Calculated properties

Within RPBE + harmonic transition-state theory on rescaled r²SCAN geometries and vibrations, one chlorine atom introduced into the amorphous TaN structure (average over simulation cells, without tunneling correction) (remark: not checked against measurements; an unconverged hop may be higher; a most stable site has a host atom moved to another place, and a lower one may have been missed; the glass itself settled at a site, which makes this unsure; the glass itself settled at a saddle, which makes this unsure; mostly host atoms move at a saddle, so the prefactor is poor; leaves out a cell with no converged saddle; for H in metallic glasses such barriers are mostly above the measured ones; a learned potential made the glass; may be off by several orders of magnitude) is found to have a log10 of the diffusivity in m²/s (25 °C) of -79.2, a log10 of the diffusivity in m²/s (100 °C) of -64.7 and a log10 of the diffusivity in m²/s (400 °C) of -38.9. single W atom on freestanding 1H-WSe₂ monolayer with an Se divacancy formed by removing the top and bottom Se atoms of one column was studied in rev-vdW-DF2 on r²SCAN+rVV10 geometries (remark: not checked against measurements; assumes that the spin changes freely; leaving the opening costs more), where its barrier to pass through the sheet from where it lands equals 2.06 eV. Within optB88-vdW//rev-vdW-DF2, Mo(C₂H₅)F(ads) → MoF(ads) + C₂H₅(ads) on Mo(110) (remark: this method puts whole depositions too far uphill) is found to have a reaction energy (each species adsorbed separately) of 0.07 eV. Within ωB97X-D3(BJ), the gas-phase protonolysis TS for NiCl₂ + HCOOH → Ni(HCOO)Cl + HCl (on the triplet surface) is found to have a H-Cl distance (forming bond) of 1.43 Å and a H-Cl Mayer bond order (forming bond) of 0.66. A Si atom (in Cl2Si; bonded to 2 Cl, and to O and Si of the surface) of reacted SiCl2 (turned into Cl2HOSi (with OH from the slab, on Si)) on α-cristobalite SiO2(101) with 4.9 single silanols per nm² (coverage 0.61 per nm²) was studied in HSE06 ΔSCF on r²SCAN+rVV10 geometries (remark: its lab check passed, but had no case like this; other products may be lower), where its core-level Si 2p3/2 binding energy (from the vacuum level of the adsorbate-free surface, calibrated to one measured line) equals 108.25 eV and its core-level Si 2p3/2 binding-energy shift (relative to the substrate's own line) equals -0.44 eV. One impact of a neutral 25 eV He atom on clean W(100) (incident along the normal, on a line that passes 1.87 Å from W at the top and 0.60 Å from W 1.5 Å below the top, slab at 0 K) was studied in r²SCAN molecular dynamics (remark: one trajectory, not a mean), where its greatest depth of the He (below the host's highest atom, negative above it) equals 0.82 Å, its closest approach of the projectile to any W atom equals 1.09 Å and its greatest recoil energy of any of the slab's W atoms equals 1.01 eV. Within HSE06 ΔSCF, a Hf atom (bonded to 7 O at 2.04 to 2.36 Å; 5.4 Å into the amorphous HfO2 from the interface) in a stack of amorphous HfO₂ on an amorphous SiO₂ substrate (structural model 2) (remark: atoms' shifts narrowly missed their lab check; one small model of the interface; the frozen core made Hf's shifts 21% too large in test molecules) is found to have a core-level Hf 4f binding-energy shift (relative to the mean line inside the amorphous HfO2) of 0.29 eV. Within harmonic transition-state theory on RPBE//rev-vdW-DF2, the reaction CH3C(C)NH2* → CH3C(C)NH* + H* on Rh(111) is found to have a log10 of the forward rate constant in s⁻¹ (200 °C) of 4.6, a log10 of the forward rate constant in s⁻¹ (300 °C) of 6.3, a log10 of the forward rate constant in s⁻¹ (400 °C) of 7.4 and a log10 of the backward rate constant in s⁻¹ (300 °C, per site at unit coverages) of 5.0. polar orthorhombic Hf₀.₅Zr₀.₅O₂ (space group 29) with cation-site Gd at 18.8% and compensating O vacancies on 4.69% of the O sublattice (zero pressure, one Hf₁₃Zr₁₃Gd₆O₆₁ SQS) was studied in r²SCAN+rVV10 (remark: the polar phase is strongly distorted; a more distorted form of the stress-free polar phase is lower), where its effective coordination number of O equals 3.3 and its mean bond length of O equals 2.151 Å. tetragonal (P42/nmc) HfO2 with Ce on 12.5% of the cation sites (clamped to the polar phase's (001) plane at 0% biaxial strain, in its own lowest orientation, one quasi-random Hf28Ce4O64 cell) was studied in r²SCAN (remark: not checked against measurements; the tetragonal cell is distorted, and is tetragonal only on average), where its mean optical permittivity equals 5.01. Within B2GP-PLYP-D3(BJ)//ωB97X-D3(BJ), gaseous C2F3Cl (name: chlorotrifluoroethylene) is found to have a vertical ionization energy of 10.05 eV, an adiabatic ionization energy of 9.58 eV and an adiabatic electron affinity of 0.23 eV. Ge incorporated on the N sublattice (Ge(N)) in GaN (gallium nitride) (spin-polarized, total moment 1 μB at charge state 0 and 0 μB at charge state -1) was studied in DD-r²SCAN (remark: such values missed their lab check), where its relaxation energy (charge 0, from the geometry of charge -1) equals 0.53 eV, its Huang Rhys factor (charge 0, from the geometry of charge -1) equals 12, its effective phonon energy (charge 0, along the 0/-1 configuration coordinate) equals 37 meV, its relaxation energy (charge -1, from the geometry of charge 0) equals 0.57 eV, its Huang Rhys factor (charge -1, from the geometry of charge 0) equals 12 and its effective phonon energy (charge -1, along the 0/-1 configuration coordinate) equals 39 meV.